First-principles data

We ran HSE06+D3(BJ) on ZrTi2Se6 (space group R-3) ((0001)-plane biaxial strain: +3%) (remark: doubtful: the gap is so narrow that the bands may be crossed or inverted) and found that its computed minimum vertical band gap is 0.617 eV.